Computed values

| Crystal | Symmetry | Case | Method | Remark | Result |
|---|---|---|---|---|---|
| amorphous 1:4:1 indium-gallium-zinc oxide | - | 19 O atoms (those within 4 Å of the defect) at an O vacancy with one H 2.6 Å away (charge -1; as H on metal; the missing O was bonded to 1 In and 2 Ga; the metals nearest to the vacant site are Ga at 1.4 Å, In at 1.9 Å, Ga at 2.1 Å, Zn at 3.1 Å and Ga at 3.4 Å) | DFT (r2SCAN) | not checked against measurements; a learned potential made the glass; metals trap two of the electrons, and in HSE06 such forms are almost never as stable as charge +1; without the cell's charged background, about 0.2 eV higher per unit of positive charge | mean O 1s ΔBE (initial state, same atoms, defective minus defect-free) -0.12 eV |
| nitrogen in place of oxygen plus added hydrogen close to where amorphous Al₂O₃ meets the (001) surface of bixbyite-phase In₂O₃ | - | 2.5 Å past interface 1 into the bixbyite In₂O₃ | HISS | one site in one model; includes a wider rearrangement of the stack; an unsure charge correction; the passivant doesn't stay bonded at the defect; its depth differs with its charge; not checked against measurements | passivation reaction energy Er w.r.t. molecular H₂, with the Fermi level midway between the VBM and CBM of In₂O₃ in the bixbyite structure (negative values exothermic) -1.88 eV |
| alpha-Al₂O₃ | - | Ge substitutional on Al next to a Zr substitutional on Al, charge -2, atom: Zr with 6 O at 2.00 to 2.24 Å, part of the defect | PBEsol ΔSCF on r2SCAN geometries | such values missed their lab check, which had only other elements; less sure, as charge may have moved towards the hole | Zr 3d XPS chemical shift vs. Zr on the Al site (q = +1) -3.07 eV |
| first transition state in the aqueous cleavage of the B-O bond of B(OH)F-OSi(OH)3 (a cluster model of borosilicate glass) by H3PO4 with H3O⁺ | - | 3 further explicit waters, etchant at 1 mol/L, its parts already together, associative path; at this point: B-O forms | B3LYP-D4/C-PCM | - | B–O distance to the leaving group 1.375 Å; imag. freq. (abs. value) 156 cm⁻¹; B-O distance (forming bond) 2.059 Å; angle between the forming bond and the leaving-group bond 101 deg |
| clean rutile GeO₂(110) slab | - | ordered monolayer of the phosphonic acid C10H6F17O3P (R-PO(OH)2 → RPO3H* + H*, R = 1H,1H,2H,2H-perfluorodecyl, H* on a surface anion), grafting density 3.74 molecules/nm², 2 per simulation cell | BEEF-vdW on rev-vdW-DF2 geometries | this kind of calculation missed its lab check; sensitive to the slab's thickness; such changes were mostly too negative; a proton has passed between the heads, so the equation gives their average form | ΔWF upon coating (vacuum-level offset, band bending not included) -0.62 eV |
| OH-terminated Si(111) face (OH:Si = 1:1 in the top layer) after 0.9 OH per nm² are replaced by Cl | - | simulation cell with a 1.15 nm² cross-section parallel to the surface | r2SCAN+rVV10 | from a provisional projection | mean ICOHP per Cl–Si bond, added Cl with 1 Si neighbours -6.47 eV; ICOBI_avg (Cl–Si) for added Cl with 1 Cl–Si bonds 0.83 |
| inward diffusion of O at the Al/Ni-terminated NiAl(110) surface | - | the most weakly bound atom of an adsorbed layer of 5.7 O atoms/nm² (4 per cell), with the others left on the surface, from its most stable site on the surface to that up to 2.15 Å deep | r2SCAN+rVV10 on rescaled rev-vdW-DF2 geometries | not checked against measurements; metastable, as a structure with another adatom moved lies lower; the saddle leads to a state with another adatom moved | overall ΔE‡ (no ZPE correction) 1.95 eV |
| reaction Ru(CH2CHCH2)2(cod)* → Ru(CH2CHCH2)(CH2CCH2)(cod)* + H* on Ru(0001) precovered with 1.9 CH2CHCH2 per nm² | - | 1.59 nm² cell, cod: 1,5-cyclooctadiene | harmonic transition-state theory on optB88-vdW//rev-vdW-DF2 | the same calculation in rev-vdW-DF2 missed its lab check on clean surfaces' barriers; may be too fast, as any rise to the separated fragments isn't counted | log10 k_fwd (s⁻¹) at 200 °C 6.1; log10 k_fwd (s⁻¹) at 300 °C 7.4; log10 k_fwd (s⁻¹) at 400 °C 8.4 |
| Aurivillius-phase SrBi2Ta2O9 | Cmc21 | interstitial K | DFT (r2SCAN) | - | Bader charge on K for defect charge state q = +1 0.78 e |
| wurtzite InN | - | Pd interstitial defect | DFT (r2SCAN) | the spin is unsure; a lower state may be missing | N_unpaired (q = +1) 1; Pd local moment for q = +1 (PAW sphere) 0.32 μB |
| hydroxylated α-cristobalite SiO₂(101) (single silanols, 4.9 OH/nm²) | - | band of the bend of OH bonded to Hf and Si (one mode per cell) at the reacting site after the step O-HfBr3* + H2S → O-HfBr2(SH)* + HBr (earlier: HfBr4 binds at O-H and loses Br as HBr), cell covering 1.6 square nanometres | rev-vdW-DF2 | such values missed their lab check in r2SCAN+rVV10; the product may have lower forms | ω_harm 1078 cm⁻¹ |
| As₂Se₃ | C2/m | K substitutional on As, 4i Wyckoff site, 3 Se neighbours, mean distance 2.47 Å | DD-RSH-CAM | a further charge may be stable; this method missed its lab check | q_max (stable charge states) 0.00 e; q_min (lowest stable charge state) -2 e |
| bare monoclinic HfO2(-111) | - | C atom (in CF; bonded to F, and to O and Hf of the surface) of reacted CF2 (split into CF (on Hf and O) and F (on Hf)), coverage 0.76 per nm² | r2SCAN on r2SCAN+rVV10 geometries | other products may be lower; less sure, as electrons probably drifted into a level that the hole pulls down | atoms-in-molecules (AIM) charge on C with the core vacancy present and its charge counted 0.62 e; adsorbate Bader electron gain in the core-hole state (overstates charge transfer) 1.18 |
| BN | F-43m | Cu on B's site, net spin 2 μB at charge 0 and 1 μB at charge -1, in a metastable form at charge 0 | hybrid DFT (HSE06) | - | mass-weighted displacement ΔQ between charge states 0 and -1 0.78 amu^½ Å; largest single-atom relaxation between charge states 0 and -1 0.07 Å |
| SiH₃SiH₂ surface species on the silicon termination of C54-TiSi₂(111) with C₆H₆ preadsorbed at an areal density of 1.7 nm⁻² | - | 1.82 nm² of surface per periodic cell | RPBE//rev-vdW-DF2 | the same calculation in rev-vdW-DF2 missed its lab check on clean surfaces | formation energy ΔEf with respect to gaseous SiH₄ and H₂ 0.30 eV |
| ZrN | Fm3̄m | Cu randomly substituted for Zr, 2.9 defects per 100 lattice sites, i.e. 6% of the Zr sublattice, static lattice, directionally averaged | r2SCAN + Kubo-Greenwood on PBEsol geometries | - | residual (zero-temperature) resistivity 15.3 μΩ-cm; residual resistivity per unit defect concentration 5.3 μΩ cm per % of sites |
| gas-phase dissociation BCpMe2 → BMe2 + Cp | - | - | r2SCAN-D4//ωB97X-D3(BJ) | not checked against measurements | bond dissociation energy at 0 K 3.37 eV |
| initially bare 4H-SiC(112̄0) after adsorption of 14.9 O per nm² | - | reaction O(g) → O(surface), simulation cell with a 1.07 nm² cross-section parallel to the surface | rev-vdW-DF2//r2SCAN+rVV10 | r2SCAN+rVV10 missed its lab check on metals; a lower structure may exist; a rebuilt layer, which a real surface needn't reach | coverage-averaged reaction energy, 0 → this coverage -6.93 eV |
| diamond (C) | - | C interstitial next to a C interstitial, charge -1, C1 symmetry, local vibrational mode: the highest of 9 found about its light atoms, mainly a stretch of C-C | HSE06 at r2SCAN's lattice | - | harmonic vibrational wavenumber 2025 cm⁻¹ |
| free-standing (110) slab of monoclinic (P21/c) Hf₀.₅Zr₀.₅O₂ with 8 cation layers | - | alternating Hf and Zr planes, 1 HF adsorbed per 38 Å² cell on each surface | r2SCAN+rVV10 | not checked against measurements; sensitive to the arrangement of H | cation layer 7–8 spacing (numbering from the higher-E_vac side) 1.399 Å |
| the reaction CH3CH2OH* → CH2CH2OH* + H* on Rh(111) precovered with 1.9 (EtCp) per nm² | - | 1.57 nm² cell | rev-vdW-DF2 | not checked against measurements | ΔE of reaction with adsorbates at infinite separation -0.02 eV |
| the aqueous cleavage of the Mo-O bond of MoO2(OH)-OMoO2OH (a cluster model of MoO3) by F⁻ | - | 6 further explicit waters, etchant at 1 mol/L, a path on which the metal first binds the new group | ωB97M-V/SMD//B3LYP-D4 | this method missed its lab check; the change with temperature is unreliable; rough, as its top isn't a saddle; the metal has fewer neighbors than in many solids, so may react far more easily than its film; the metal may hold too few waters; ωB97M-V's barriers on metals are below measured ones; forms with a further bridge, which can be much lower, were left out | Gibbs free energy barrier at 80 °C (largest rise from the reactants or any preceding minimum) 43.5 kJ/mol; log10(k_Eyring/s⁻¹) per bond at 80 °C with 1 mol/L etchant 6.4 |
| amorphous 5:1:3 indium-gallium-zinc oxide | - | O atom (bonded to 4 In at 2.10 to 2.55 Å), melt-quench model no. 5, without defects | r2SCAN with semicore states | such values missed their lab check; a learned potential made the glass | ¹⁷O C_Q 3.92 MHz |
| the reaction Zr(N(CH3)2)4* → Zr(N(CH3)2)3* + N(CH3)2* on Al-terminated D023-ZrAl3(110) | - | - | rev-vdW-DF2 | - | stretched Zr-N bond length in the TS geometry (bond breaking) 3.24 Å; ν_imag of the transition state (magnitude, slab frozen) 43 cm⁻¹; net Bader charge of the adsorbate at the transition state -1.16 e; ZPE(TS) − ZPE(reactant state) -0.03 eV |